Computed values

formula  case  method  remark  segregation energy E_seg (zero: solute substituting in bulk NiAl, negative: bound) [eV]
Cu substituting for Ni at the Σ3 (111)[1-10] symmetric tilt grain boundary in CsCl-type NiAl  substituting for Ni 2.6 Å from the boundary plane, one solute atom per 0.57 nm²  r2SCAN  not checked against measurements  -0.02